Calculated properties

| Formula | Space group | Method | Result |
|---|---|---|---|
| KNa$_2$AuS$_2$ | Pnnm | r2SCAN+rVV10 | mean atoms-in-molecules (AIM) basin volume for K 20.4 Å³; mean atoms-in-molecules (AIM) basin volume for Na 9.8 Å³; mean atoms-in-molecules (AIM) basin volume for Au 33.6 Å³; mean atoms-in-molecules (AIM) basin volume for S 33.7 Å³ |
| Zr$_4$InN$_2$ | Cmcm | r²SCAN | bulk elastic modulus 163 GPa |
| ScFeRuSi$_2$ | I$\bar{4}$m2 | r²SCAN | DOS(E$_F$) 0.53 per eV per atom |
| MoNiPt$_2$ | Pmmn | r²SCAN | R at λ = 450 nm 66 %; R at λ = 550 nm 67 %; R at λ = 633 nm 65 %; R at λ = 650 nm 64 % |
| NiFe2Br6Cl2 | P-3 | HSE | theoretical smallest valence-to-conduction band separation at the same k-point 2.90 eV |
| KAg2AsCl6 | R3 | r2SCAN+rVV10 | cell volume per atom 25.6 A^3/atom |
| Nb$_3$Se$_4$ | P6$_3$/m | r²SCAN | bare intraband plasma frequency ħω_p 1.69 eV; minimum unscreened ħω_p over polarizations 0.55 eV; lowest volume plasmon energy E$_p$ 20.83 eV; solar absorptivity of the opaque material 60 %; fraction of daylight transmitted by a 10-nm-thick film 29 %; width of the photon-energy range with hyperbolic dispersion 0.09 eV |
| Cr(BF$_4$)$_2$ | C2/m | r2SCAN+U+rVV10 | mean combined spin moment of each Cr atom and the polarization it induces 4 μB |
| Sr$_2$ScInSe$_5$ | Cmc2$_1$ | r2SCAN+rVV10 | elastic constant C$_{44}$ 24.8 GPa; elastic constant C$_{55}$ 30.5 GPa; elastic constant C$_{66}$ 25.9 GPa |
| Ca$_2$LuRuO$_6$ | P2$_1$/c | r²SCAN | Ru–O nearest-neighbor distance 1.95 Å; Lu–O nearest-neighbor distance 2.17 Å; Ca–O nearest-neighbor distance 2.33 Å |
| MgCrTiS$_4$ | Imma | r²SCAN | theoretical width of the forbidden gap in the insulating spin sub-band 1.71 eV |
| TlFeAlF$_6$ | C2 | r2SCAN+U | saturation magnetic polarisation J$_s$ 0.32 T |